DFT results

Compound; Case; Theory; Remark; Nuclear quadrupole coupling constant C_Q of ¹⁷O [MHz]; Quadrupolar asymmetry parameter η_Q
melt-quenched amorphous InGaZnO₄ (quench rate 3 K/ps); "O atom (of a hydroxyl; neighbours Ga at 1.88 Å (which has 4 O), Zn at 2.09 Å (4 O), Zn at 2.39 Å (4 O); H at 0.974 Å; 0.97 Å from the defect) at interstitial H (charge +1; as a hydroxyl; nearest metals Zn at 2.6 Å, Ga at 2.6 Å, Zn at 2.7 Å, In at 2.8 Å and In at 3.2 Å)"; HSE06 on r2SCAN geometries; "such values missed their lab check; a learned potential made the glass; includes a lasting rearrangement of the glass"; -6.27; 0.51